{"compound": "BaCa2Sn2O7", "space_group": "Cmc21", "method": "HSE06", "computed E_gap [eV]": 3.67}
{"compound": "ilmenite-type MgSnO3", "space_group": "R-3", "method": "G0W0 with the Bethe-Salpeter equation (from r2SCAN)", "G0W0-BSE energy of the first direct exciton [eV]": 5.30, "computed exciton binding energy E_b accounted for in the optical band gap [eV]": 0.35}
{"compound": "Fe3O2(O2)3", "space_group": "R-3m", "method": "r2SCAN", "atomic volume [A^3/atom]": 10.6}
{"compound": "BaSc2Bi2O", "space_group": "P4/mmm", "method": "r2SCAN", "bulk modulus K [GPa]": 56}
{"compound": "FeCoB2", "space_group": "Pmc21", "system": "(1 0 2)-oriented surface", "method": "r2SCAN", "adsorption energy E_ads of F at the r2SCAN level [eV]": -0.96}
{"compound": "P4Se4", "space_group": "P21/c", "method": "HSE06", "computed E_gap [eV]": 1.99}
{"compound": "K2WO4", "space_group": "C2/m", "system": "atoms: as cut, against: water", "method": "G0W0@r2SCAN", "computed G₀W₀ quasiparticle band gap [eV]": 7.37}
{"compound": "Th2Al", "space_group": "I4/mcm", "system": "(3 2 1)-oriented surface", "method": "r2SCAN", "surface formation energy [J m⁻²]": 1.31}
{"compound": "LaCuSb2", "space_group": "P4/nmm", "method": "r2SCAN", "shear modulus G [GPa]": 30, "Young modulus [GPa]": 78}
{"compound": "luzonite-type In0.75Ga0.25As", "space_group": "P-43m", "method": "HSE06", "atomic volume [A^3/atom]": 27.0}
{"compound": "V4Mo3Al", "space_group": "P4/mmm", "method": "r2SCAN", "transport spin polarization (negative if minority spins dominate) [%]": 0.00, "minimum plasma energy ħω_p over all directions [eV]": 3.56, "highest Drude plasma frequency along any direction [eV]": 4.81, "ρ_0λ [10⁻¹⁶ Ω m²]": 13.3, "ρλ along the best axis [10⁻¹⁶ Ω m²]": 10.1, "product of bulk resistivity and mean free path along the least favourable axis [10⁻¹⁶ Ω m²]": 15.7}
{"compound": "YNiGa", "space_group": "Pnma", "method": "r2SCAN", "computed E_gap [eV]": 0.00}